Simulation summary

Within Boltzmann equation in r2SCAN, Zn2TiO4 (space group P4322) is found to have a ratio of coherence conductivity κc to total lattice thermal conductivity κL at 300 K (BTE with the r2SCAN functional) of 14.72 %, a ratio of maximum to minimum directional lattice thermal conductivity at 300 K from the Boltzmann transport equation with the r2SCAN functional of 1.01, a worst-direction phonon thermal conductivity kph at 300 K (Boltzmann transport, r2SCAN) of 5.14 W/m-K, a ⟨Γ/ω⟩ (phonon BTE, r2SCAN, 300 K) of 4.54 % and a Tr(κL)/3 (r2SCAN, T = 300 K) of 5.16 W/m-K.